First-principles data

Calculations on VMnRuCo [F-43m, No. 216] with DFT (r2SCAN) yield a volume of 12.8 Å³ per atom.
With r2SCAN+D3(BJ), we obtain for a nanosheet of 1T-TaS2 (1-layer slab) a cleavage energy of 0.46 J/m².
Calculations on K2AgAuZrTe4 [C222, No. 21] with DFT (r2SCAN) yield a formation energy of -0.89 eV per atom.
Calculations on the (001) face of Ba2TaO4 [I4/mmm, No. 139] (t_film = 13.3 Å) with hybrid DFT (HSE06) (remark: doubtful: it includes the strain energy of another functional's geometry) yield a surface energy of 0.28 J/m².
With DFT (r2SCAN), we obtain for the (001) face of PtSbAs [P213, No. 198] (t_film = 15.6 Å) a mean distance to the nearest neighbour of 2.532 Å, a distance between the film's outermost nuclei of 13.98 Å and a shortest distance between two atoms of 2.436 Å.
With DFT (PBEsol), we obtain for ordered Mg0.5Cd0.5Te0.5Se0.5 [Cc, No. 9] a bulk modulus of 43 GPa.
With DFT (r2SCAN), we obtain for Ge_Al (site 1 of 3) in ordered Ga0.25Al0.75Sb [Cc, No. 9] (1 out of 12) a lattice constant a of 8.751 Å, a lattice constant b of 17.47 Å, a lattice constant c of 7.565 Å, a mean distance from the doped site to its 4 nearest neighbours of 2.736 Å and a change in volume per atom of 0.543 %.
Calculations on a neutral Sb-on-Ge antisite in GaGeSb [P-3m1] (24-atom cell, from the pure elements) with hybrid DFT (HSE06) (remark: doubtful: it includes the strain energy of another functional's geometry) yield a formation energy of 0.72 eV.